First-principles data

With r2SCAN+rVV10, we obtain for a surface O atom (bonded to 2 Al, and to Si of the adsorbate; accepting an H bond from O; 0.1 Å above the adsorbate-free surface's top heavy atom) beside the adsorbed product of the step O-H* + SiH2(NHtBu)2 → O-SiH2(NHtBu)* + tBuNH2 on (0001)-oriented α-Al2O3 with its surface hydroxylated to 15.3 bridging OH per nm² (adsorbate coverage of 0.73 per nm²) (remark: the product may have lower forms) a minimum bond distance r_min(O–Al) of 1.84 Å, a largest bonded O–Al distance of 2.01 Å, a length of the O-Si bond to the adsorbed species of 1.63 Å and a H···acceptor distance of the hydrogen bond accepted from O of 2.23 Å.